Computed values

Crystal  System  Functional  Remark  Result
unsupported 8-cation-layer HfO2 (110) slab cleaved from the monoclinic P21/c phase  NH groups replacing surface oxygen one for one, 3 per 38 Å² on each face  LDA on r2SCAN+rVV10 geometries  not checked against measurements  surface energy γ (mean of both faces, relative to the crystal and free NH3 and H2O at 0 K) 3.06 J m-2; formation energy relative to bulk monoclinic P21/c and gas-phase NH3 and H2O at 0 K 903.0 meV per cation; E(products) − E(reactants) per O replaced by NH when the bare slab reacts with NH3 and liberates H2O 1.054 eV
freestanding (100)-oriented Hf0.5Zr0.5O2 thin film 12 cation layers thick, cut from the ferroelectric orthorhombic Pca2_1 phase  polar c axis, layer-by-layer Hf/Zr ordering, no adsorbates  r2SCAN on r2SCAN+rVV10 geometries  not checked against measurements  surface energy γ (mean of both faces) 1.61 J m-2; energy measured from that of the bulk P21/c monoclinic structure 268.0 meV per cation; E(parent bulk) − E(monoclinic P21/c bulk) 54.6 meV per cation; vacuum level of the positively polarized surface relative to the negatively polarized surface -0.46 eV
unsupported 12-cation-layer ZrO2 (110) slab cleaved from the monoclinic P21/c phase  without adsorbed species  one-shot HSE06 on r2SCAN+rVV10 orbitals and geometries  not checked against measurements  surface energy γ (mean of both faces) 1.38 J m-2; energy measured from that of the bulk P21/c monoclinic structure 275.6 meV per cation
free-standing (100)-cut slab of Pbca TiO2 (brookite) containing 3 layers of metal atoms  indices defined for lattice constants 9.2, 5.4, 5.1 Å, nothing adsorbed  PBEsol on r2SCAN+rVV10 geometries  not checked against measurements  surface energy γ (mean of both faces) 0.99 J m-2; magnitude of the vacuum-level offset between the two faces 0.17 eV